First-principles data

Q: What does r²SCAN give for a (001)-oriented surface of tetragonal LuO(NO3) (I-4)?
A: The surface energy is 0.2 J/m².

Q: What does r²SCAN+U give for orthorhombic MoF4 (Fdd2)?
A: The density is 4.03 g/cm³ and the energy above competing phases is 24 meV/atom.

Q: What does r²SCAN+rVV10 give for a (100)-oriented tetragonal PH4Br surface (P4/nmm)?
A: The ionization potential is 6.0 eV.

Task: estimate the r²SCAN+rVV10 result for LuSc2Se6 (P-3m1).
Answer: contrast of the reflectance between polarisations at 555 nm 21 points

Q: What does r²SCAN+U give for orthorhombic LiV2O5 (Cmc21)?
A: The density is 3.14 g/cm³ and the energy above competing phases is 49 meV/atom.

Task: estimate the r²SCAN result for hexagonal ZrTi (P-6m2).
Answer: density 5.64 g/cm³, energy above competing phases 100 meV/atom, cohesive energy 5.09 eV/atom and states at Fermi level 0.87 per eV per atom

Task: estimate the r²SCAN result for rhombohedral Ta2Ni4Al (R-3m).
Answer: density 11.37 g/cm³, energy above competing phases 115 meV/atom, cohesive energy 5.75 eV/atom and states at Fermi level 0.67 per eV per atom

Task: estimate the r²SCAN result for a (001)-oriented orthorhombic NdCrBeB3 surface (Cmmm).
Answer: surface energy 1.9 J/m²

Task: estimate the HSE result for tetragonal AcThZn2SiAsO2 (P4mm).
Answer: net magnetic moment 0.0 μB per atom

Task: estimate the r²SCAN+DMFT at 600 K with a fixed double counting result for tetragonal CoPt2 (I41/amd).
Answer: resistivity's change with a tenth of the assumed scattering rate 17 % and paramagnet's electronic thermal conductivity at 600 K by DMFT 34.2 W/(m K)

Q: What does the Boltzmann equation for a metal (r²SCAN, scaled by Ziman's formula, with PBEsol's spin-orbit correction) give for rhombohedral CdInTe2 (R-3m) (spin-orbit: if heavy)?
A: The phonon-limited resistivity at 77 K by Ziman's formula in r2SCAN, with any correction for spin-orbit coupling is 5.04 μΩ cm.

Task: estimate the HSE result for Sr4Dy4AgCu2AuTe6Se6 (Pm) (remark: 4f levels left out).
Answer: computed least direct gap 1.09 eV

Task: estimate the r²SCAN+rVV10 result for a (112)-oriented orthorhombic KTlTe surface (Pnma).
Answer: surface energy 0.3 J/m²

Task: estimate the HSEsol result for AcAs (Fm-3m).
Answer: computed band gap 0.3 eV

Q: What does linear response in r²SCAN give for tetragonal Li2Pd2H5 (P4/mmm) (spin-orbit: if heavy)?
A: The electron-phonon coupling λ in r2SCAN, with any correction for spin-orbit coupling is 0.54.

Task: estimate the r²SCAN result for a (100)-oriented cubic ScMgRhSn surface (F-43m).
Answer: surface energy 0.9 J/m²

Task: estimate the r²SCAN+U+rVV10 result for monoclinic CuTeCl5 (C2).
Answer: bulk modulus 18 GPa

Q: What does r²SCAN give for a (120)-oriented orthorhombic CuGaS2 surface (Pna21)?
A: The surface energy is 0.6 J/m².

Task: estimate the Ziman's formula (on r²SCAN's electron-phonon coupling, with PBEsol's spin-orbit correction) result for cubic CaPtSi (P213) (spin-orbit: if heavy).
Answer: rise of the phonon-limited resistivity with temperature at 300 K in r2SCAN, with any correction for spin-orbit coupling 0.371 % per K

Q: What does r²SCAN give for LuScAl2O6 (P21/m)?
A: The shear modulus is 129 GPa and the Young's modulus is 324 GPa.

Q: What does r²SCAN give for trigonal TbScSe2 (P-3m1) (remark: 4f moments left out)?
A: The net magnetic moment is 0.0 μB per atom.

Q: What does r²SCAN give for a (10-11)-oriented rhombohedral Co4Sn3Ge3Te6 surface (R-3) (spin-restricted)?
A: The work function is 4.5 eV.

Q: What does r²SCAN+rVV10 give for Au2SbAsTe2 (P1)?
A: The formation energy is -0.1 eV per atom.

Q: What does r²SCAN+rVV10 give for orthorhombic LiAg3Si2O6 (Pca21)?
A: The net magnetic moment is 0.0 μB per atom.

Q: What does r²SCAN+U give for tetragonal CuPdO2 (P42/mmc)?
A: The density is 7.19 g/cm³ and the energy above competing phases is 28 meV/atom.

Q: What does Boltzmann equation in r²SCAN+U give for tetragonal PbVO3 (P4mm) (temperature: 300) (remark: without scattering by spins)?
A: The mean lattice thermal conductivity at 300 K by the Boltzmann equation in r2SCAN+U is 11.52 W/(m K), the lattice thermal conductivity in r2SCAN+U at 300 K in the worst direction is 7.79 W/(m K) and the ratio of the lattice thermal conductivity in r2SCAN+U at 300 K in the best direction to that in the worst is 1.7.

Task: estimate the r²SCAN result for a (10-15)-oriented trigonal Lu3B3N surface (P-3m1).
Answer: surface energy 1.7 J/m²

Task: estimate the r²SCAN+U result for orthorhombic PbMnGeO5 (Pbam).
Answer: formation energy -1.7 eV per atom

Task: estimate the r²SCAN with the gap of HSE06, with independent particles result for cubic RbBaInMoO6 (F-43m) (gap: HSE06, wavelength: 248, period: 100, width: 30, height: 150).
Answer: film's refractive index n at 248 nm 2.83 and film's extinction coefficient k at 248 nm 1.28

Q: What does r²SCAN give for tetragonal YMn2Si2 (I4/mmm)?
A: The formation energy is -0.6 eV per atom.

Task: estimate the r²SCAN result for cubic Zn3WN4 (P-43m).
Answer: volume 12 Å³ per atom

Task: estimate the r²SCAN result for orthorhombic MgCoAlB6 (Pmma).
Answer: net magnetic moment 0.0 μB per atom